Calculated properties

An ordered monolayer of the alcohol C10H5F17O (R-OH → RO* + ½ H2, R = 1H,1H,2H,2H-perfluorodecyl) on bare RuAl(110) (3.19 molecules per nm², 2 per cell) was studied in rev-vdW-DF2 (remark: r2SCAN+rVV10's magnetism here may be an artefact), where its number of gauche defects in the tails equals 0 per cell, its mean number of surface anchoring bonds equals 3 per molecule, its mean d(O_mol–Al_surf) equals 1.97 angstrom and its mean d(O_mol–Ru_surf) equals 2.34 angstrom. Within HSE06-D3(BJ)//r2SCAN+rVV10, the etch step (*Ge)(*GeH)2Ge• + CCl4(g) → (*Ge)(*GeH)2GeCl + CCl3(g) (the dangling bond taking Cl from CCl4) on H-covered Ge(110) with one adatom bound to each topmost Ge (A_cell = 1.36 nm²) (remark: its k-points omit Γ, so the gap may be too wide) is found to have an E_LUMO − E_vac of the slab (after the step, any gaseous product desorbed) of -2.91 eV. A surface O atom (bonded to H and Al, and to Zr of the adsorbate; donating an H bond to O; level with the adsorbate-free surface's top heavy atom; one of 2 alike) beside intact adsorbed ZrCl4 on (OH + H)/AlN(10-10) (one Al-OH bond per top Al, one N-H bond per top N) (1.08 nm⁻² coverage) was studied in r2SCAN ΔSCF on r2SCAN+rVV10 geometries (remark: its lab check passed, but had no case like this; the surface is metastable, as it has a lower form), where its EB(O 1s) (adsorbate-free surface E_vac = 0, calibrated to one experimental line) equals 536.95 eV. The reaction Sc(NH2)* + F* + NH3(g) → Sc(NH2)2* + HF(g) at a top Sc atom (originally bonded to 5 F) on fivefold site on the (100) surface of ScF3 (1.62 nm² slab cell) was studied in r2SCAN+rVV10 (remark: not checked against measurements; includes a rearrangement of the surface), where its ΔE of ligand uptake equals 1.25 eV. Within ωB97M-V//r2SCAN+rVV10, the reaction Zr(OCH3)3* + F* + CH3OH(g) → Zr(OCH3)4* + HF(g) at a top Zr atom (originally bonded to 6 F) on amorphous ZrF4 (1.39 nm² cell) (remark: not checked against measurements; a state may be metastable; one site of one small amorphous model) is found to have a ΔE of ligand uptake of 0.66 eV. Within r2SCAN on r2SCAN+rVV10 geometries, a Zn atom (bonded to 2 C, and to 2 O of the surface) of intact adsorbed ZnEt2 on clean (-111) face of ZrO2 in the monoclinic phase (0.75 nm⁻² coverage) is found to have a ground-state Bader charge of Zn of 0.94 e, a Q_Bader of Zn (final state, incl. core-hole charge) of 1.49 e and a Bader electron gain ΔN of the adsorbate in response to core ionization (overestimates the transferred charge) of 0.21. the reaction SiHI2* → SiI2* + H* on Mo/Si-terminated tetragonal MoSi2(110) was studied in harmonic transition-state theory on rev-vdW-DF2 (remark: this method missed its lab check on barriers), where its log10(k1/s⁻¹), forward step, T = 200 °C equals 4.7, its log10(k1/s⁻¹), forward step, T = 300 °C equals 6.2, its log10(k1/s⁻¹), forward step, T = 400 °C equals 7.3 and its log₁₀(k_−1/s⁻¹), reverse step, per site with θ = 1 for each reacting adsorbate, T = 300 °C equals 7.2. Within DFT-r2SCAN, the 11 non-hydroxyl O atoms (those within 4 Å of the defect) at interstitial H (charge -1; as a hydroxyl; nearest metals Ga at 2.3 Å, Zn at 2.5 Å, In at 2.6 Å, Ga at 3.1 Å and In at 3.1 Å) in amorphous oxide with a metal composition of In:Ga:Zn = 2:3:1 (remark: not checked against measurements; a learned potential made the glass; metals trap two of the electrons, and in HSE06 such forms are almost never as stable as charge +1; includes a lasting rearrangement of the glass; without the cell's charged background, about 0.2 eV higher per unit of positive charge) is found to have a mean initial-state O 1s core-level shift (CLS) in binding energy vs. the same atoms without the defect of -0.26 eV. Within ωB97M-V//r2SCAN+rVV10, the reaction Si-H* + B2H6 → Si-B2H5* + H2 (ligand exchange on a hydrogen-ended surface) on Si(100)-(2×1), with one H on each dimer atom (1.18 nm² cell) (remark: not checked against measurements; other bonds change too) is found to have a ΔE‡ (largest minimum-to-saddle-point energy rise) of 1.53 eV and a reverse barrier (largest rise from a minimum to a saddle) of 1.29 eV. Within DFT-r2SCAN, SnAg3 in Pmmn, orthorhombic (D0a, b < c < a, uniaxial tension along [100], other stresses relaxed) is found to have a true tensile stress at 10% strain of 2.69 GPa and a true tensile stress at 12.5% strain of 1.93 GPa. Be on In's site next to O on P's site in zinc-blende InP in F-43m (in its lowest form at each charge) was studied in DD-r2SCAN, where its (2+/0) transition level above the valence band equals 0.13 eV, its pressure coefficient of the (+2/0) transition level relative to the valence band maximum equals -145 meV/GPa and its pressure coefficient of EC − ε(+2/0) equals 232 meV/GPa. Within DFT-HSE06, Zn_Ga-Mg_Ga in wurtzite GaN (charge -1, spin 1/2, about C1 symmetry, nucleus: Ga with 4 N at 1.94 to 1.96 Å, 4.86 Å from the atom with the most spin) (remark: the isotropic part lacks core polarization) is found to have a gallium-69 contact hyperfine constant of -17.0 MHz and a b(⁶⁹Ga) (axial hf term, A∥ = a + 2b) of 3.80 MHz. The Ti_Mo defect in MoP in P-6m2, hexagonal (chemical-potential range limited by precipitation of the pure elements or by vacancies forming spontaneously, without other compounds as competing phases) was studied in optB86b-vdW on r2SCAN geometries (remark: not checked against measurements), where its defect formation energy of dissolved Ti, Mo-rich chemical potentials, bulk Ti reference equals -0.98 eV and its defect formation energy of dissolved Ti, P-rich chemical potentials, bulk Ti reference equals -2.35 eV. A Ga atom (neighbours O at 1.89, 1.96, 2.00 and 2.01 Å; H at 1.63 Å; nearest metal Ga at 2.96 Å; 1.63 Å from the defect) at interstitial H (charge -1; as H on metal; nearest metals Ga at 1.6 Å, Ga at 1.8 Å, Ga at 2.9 Å, Ga at 3.1 Å and In at 3.2 Å) in amorphous indium gallium oxide with an atomic In:Ga ratio of 1:2 was studied in LAK ΔSCF on r2SCAN geometries (remark: not checked against measurements; a learned potential made the glass; usually not the lowest form at this charge; includes a lasting rearrangement of the glass; without the cell's charged background, about 0.2 eV higher per unit of positive charge), where its EB(Ga 2p) − ⟨EB(Ga 2p, defect-free film)⟩ equals -0.14 eV. Within r2SCAN+rVV10, 1L-PtS2 on polar 1L-CuBiP2S6 (√3×√3-on-1×1 heterostructure, rotation angle θ = 30°, misfit strain in the polar layer, which is polarized away from the PtS2 on its Cu-free side) (remark: not checked against measurements) is found to have an EC of PtS2 relative to E_vac on the polar-layer side of the stack of -4.188 eV. Within harmonic transition-state theory on optB88-vdW//rev-vdW-DF2, H2O* → OH* + H* on Mo(110) precovered with 1.7 C6H6/nm² (slab cell with a surface area of 1.75 nm²) (remark: the same calculation in rev-vdW-DF2 missed its lab check on clean surfaces' barriers) is found to have a log10(k1/s⁻¹), forward step, T = 200 °C of 9.5, a log10(k1/s⁻¹), forward step, T = 300 °C of 10.0, a log10(k1/s⁻¹), forward step, T = 400 °C of 10.4 and a log₁₀(k_−1/s⁻¹), reverse step, per site with θ = 1 for each reacting adsorbate, T = 300 °C of -2.0. the combined HF and H3O⁺ cleavage of the Si-O bond of Si(OH)3-OSi(CH3)3, a cluster model of a silylated oxide or low-k film, in water (with 3 extra water molecules treated explicitly, 1 mol L⁻¹ preassembled etchant, via an associative pathway) was studied in B3LYP-D4/C-PCM (remark: this method missed its lab check), where its increase in Gibbs energy at 25 °C across the pair of points setting the barrier in ωB97M-V equals 70.7 kJ mol⁻¹. One N atom captured by the Nb monovacancy in Al3Nb in I4/mmm, tetragonal (nitrogen with 5 Al in its first coordination shell) was studied in DFT-r2SCAN (remark: rough, from a coarse k-mesh), where its Ω_rel equals -0.6 Å3. Interstitial Hf in cubic BAs in F-43m (in the lowest form on its migration path) was studied in DFT-r2SCAN (remark: not checked against measurements), where its trace of the relaxation volume tensor for q = +2, EF at the VBM equals 27.9 Å3 and its relaxation volume in charge state +2 with the Fermi level at the conduction band minimum equals 25.7 Å3. a Si vacancy near the Al2O3/4H-SiC(0001) interface (0.8 Å into 4H-SiC from interface 1, the Si face (0001) against Al2O3, site bonded to 3 C + 1 O) was studied in HISS (remark: one site in one model; the defect moves or rebonds away from this site; includes a wider rearrangement of the stack; not converged with the cell's size; the same calculation in HSE06 missed its lab check), where its disproportionation energy U_eff for 2 D^q → D^(q+1) + D^(q−1), q = -3 equals 0.20 eV. Within HSE06 + transition-state theory with r2SCAN prefactors, interstitial H in amorphous In-Mg-Zn oxide (In:Mg:Zn = 3:1:2) (mean over sites) (remark: a learned potential made the glass; not checked against measurements; in r2SCAN it would probably ionise first at some sites) is found to have a log10 hopping rate [s⁻¹], easiest (lowest-Ea) H hop among metals, charge -1, 100 °C of 3.7, a log10 hopping rate [s⁻¹], easiest (lowest-Ea) H hop among metals, charge -1, 250 °C of 6.5 and a log10 hopping rate [s⁻¹], easiest (lowest-Ea) H hop among metals, charge -1, 400 °C of 8.1. Within r2SCAN-D4/SMD//B3LYP-D4, the aqueous MoO2(OH)-OMoO2OH + HF2⁻ reaction (Mo–O cleavage, MoO3 cluster model) (4 added explicit waters, c(etchant) = 1 mol/L, via initial addition of the new group to the metal) (remark: this method missed its lab check; includes the metal's uptake of water; the metal may hold too few waters; forms with a further bridge, which can be much lower, were left out) is found to have a Gibbs free energy of association of the separated reactants into the reactant complex at 25 °C of -36.1 kJ mol⁻¹, an activation free energy from the separated reactants to the first transition state (Mo–F bond formation) at 25 °C of -20.6 kJ mol⁻¹, a ΔG(INT1) at 25 °C relative to separated reactants (scissile bond intact, incoming non-water ligand coordinated to the metal) of -53.0 kJ mol⁻¹, a Gibbs energy change from the separated reactants to transition state 2 (formation of the Mo–F bond accompanied by hydrogen transfer) at 25 °C of -32.2 kJ mol⁻¹, a Gibbs free energy change at 25 °C from the separated reactants to the second intermediate, with the bond intact and a new non-water ligand on the metal center of -55.4 kJ mol⁻¹ and a ΔG‡ for H transfer via TS3 measured from the separated reactants at 25 °C of -51.7 kJ mol⁻¹. Within rev-vdW-DF2 on r2SCAN+rVV10 geometries, the reaction Si-C + H2S → Si-SH + H-C of one molecule with one Si-C bond in hydrogenated amorphous SiC with 42 atomic percent hydrogen (simulated as Si40C44H60) (at a representative 1.88 Å Si–C bond, with the attacked Si coordinated by 4 C, and the leaving C by 2 H and 2 Si at 107°, 108° and 111° to that bond) (remark: barely checked against measurements; the glass is a bond-switching model; probably about 0.2 eV too low, to judge by coupled cluster on molecules) is found to have an ETS (vs. free gas + empty glass) of 2.60 eV and an E_act with respect to the molecule's most favorable state next to the bond of 2.81 eV. An O atom (bonded to O, and to Hf of the surface) of intact adsorbed O3 on HfO2(-111) (monoclinic, fluorinated, F coverage 18.3 nm⁻²) (0.76 nm⁻² coverage) was studied in r2SCAN+rVV10 (remark: the surface is metastable, as it has a lower form), where its d(O–O) equals 1.27 angstrom, its distance from adsorbate O to the bonded surface Hf atom equals 2.60 angstrom and its height above the topmost non-hydrogen atom of the adsorbate-free surface equals 0.3 angstrom.